Crystal; System; Functional; Minimum In–P bond length [angstrom]; Distance from In to its farthest bonded P neighbor [angstrom]; Surface–adsorbate In–Cl bond length [angstrom]
pristine InP (110) facet; "surface In atom (bonded to 3 P, and to Cl of the adsorbate; 0.4 Å below the adsorbate-free surface's top heavy atom; one of 2 alike) beside intact adsorbed HfCl4, coverage 0.68 per nm²"; r2SCAN+rVV10; 2.51; 2.56; 2.69